Simulation summary

crystal; system; theory; remark; isotropic ¹¹⁵In hyperfine coupling a [MHz]; axial ¹¹⁵In hyperfine coupling b (A∥ = a + 2b) [MHz]
c-In2O3; rhodium incorporated on the indium sublattice, charge +2, spin 1, on the In site with 6 O at a mean 2.18 Å, about Ci symmetry, nucleus: In with 6 O at 2.10 to 2.45 Å, 3.39 Å from the atom with the most spin, mean of 2 alike; HSE06 hybrid DFT; the isotropic part lacks core polarization; -1.88; 3.26